* Cs2NaCdF6 (space group Fm-3m, #225): r²SCAN (remark: without LO-TO splitting) highest-frequency Γ mode without LO–TO splitting 396 1/cm
* Cd5ZnS5Se (space group P3m1): Stillinger-Weber (force field) (remark: without LO-TO splitting) highest-frequency Γ mode without LO–TO splitting 423 1/cm